First-principles data

| compound | space group | system | functional | result |
|---|---|---|---|---|
| hexagonal VMoS₄ | P6̄m2 | (0001) in-plane biaxial strain of +2% | rev-vdW-DF2 | N(E) within ~0.2 eV of EF 0.326 states/eV per atom; spin polarization near EF -46.96 %; maximum spin magnetic moment on a single atom 0.719 μB; energy relative to the unstrained structure 10.09 meV/atom; mean in-plane normal stress in the tension-positive convention 4.673 GPa |
| rhombohedral AlAg | R3̄m | under biaxial strain of +2.4% in the (0001) plane, other dimensions fixed | DFT-PBEsol | N(E) within ~0.2 eV of EF 0.351 states/eV per atom; ⟨vF⟩ 10.18 10⁵ m/s; energy relative to the unstrained structure 11.57 meV/atom; mean in-plane normal stress in the tension-positive convention 4.654 GPa |